Zn3CdS3Te (space group Imm2); r2SCAN meta-GGA; hole mass (harmonic mean over directions) 0.328 m_e